CCSD(T)//ωB97X-D3(BJ) gives gas-phase ligand exchange between ScCl₃ and SiH₂I₂ to form ScCl₂I and SiH₂ClI (remark: not checked against measurements) a reaction enthalpy ΔH_r (298 K) of -2.3 kJ mol⁻¹.